Calculated properties

With HSE06 on r²SCAN+rVV10 geometries, we obtain for parallel-stacked bilayer GaS in the AbbA BccB configuration (at +2% biaxial strain, sites lettered from the bottom, anions in capitals) (remark: not checked against measurements) an electrostatic potential offset Δφ of the upper layer relative to the lower (averaged over atomic positions) of -1.5 mV.